formula, space group, system, method, remark, result
wurtzite gallium nitride, P6_3mc, "Si–Fe defect pair (Si_Ga–Fe_Ga), charge 0, C1 symmetry, local vibrational mode: the 6th highest of 8, in a phonon gap", DFT (r2SCAN), "its lab check passed, but had no case like this", ²⁸Si→³⁰Si isotope shift of the harmonic frequency for the defect's Si atom -5.8 cm-1
diamond-cubic germanium, Fd-3m, "N–Al defect pair (N_Ge–Al_Ge), at the measured lattice, charge -2, Cs symmetry, local vibrational mode: the 2nd highest of 5", DFT (r2SCAN), the cell may be too small, isotopic shift in harmonic frequency on replacing the defect's ¹⁴N with ¹⁵N -18.3 cm-1
monoclinic zirconia, P2_1/c, "Si–C defect pair (Si_Zr–C_O), charge -2, at a 4-fold site of O, C1 symmetry, local vibrational mode: the highest of 2, shared by the defect's Si and C", DFT (r2SCAN), "its lab check passed, but had no case like this; the structure may be metastable in r2SCAN", ²⁸Si→³⁰Si isotope shift of the harmonic frequency for the defect's Si atom -7.3 cm-1; harmonic vibrational frequency shift on substituting ¹³C for the defect's ¹²C -7.3 cm-1; change in harmonic vibrational frequency on ¹⁸O labelling of one ¹⁶O lying 1.66 Å from the Si of the defect -3.1 cm-1